First-principles data

aluminum on Co sites in the B20 CoSi(001) / Ti-terminated TiN(111) coincidence interface, solute replacing the most open Co atom, one per 1.15 nm², 6:15 surface-cell coincidence, 0° rotation, strain on TiN 1.5% and -2.4%; r2SCAN meta-GGA (remark: not checked against measurements; an idealized interface, with no sites tried inside the TiN; r2SCAN probably overstates its magnetism; the host has moments that may be an artifact; the interface was relaxed in a higher electronic state); impurity segregation energy with respect to a substitutional lattice site in bulk CoSi (negative if bound) -1.30 eV
Cu substituting for Si at the B20 CoSi(001)/O-terminated α-quartz SiO2(0001) coincidence interface, 1 solute per 1.54 nm², 8:7 surface unit cell match, twist angle 0°, SiO2 strain 2.9% and 1.8%; RPBE (remark: not checked against measurements; an idealized interface, with no sites tried inside the SiO2; the partner has distorted; the host has moments that may be an artifact; the interface was relaxed in a higher electronic state); solute segregation energy to the energetically preferred site from a substitutional site in bulk CoSi (negative if bound) -0.77 eV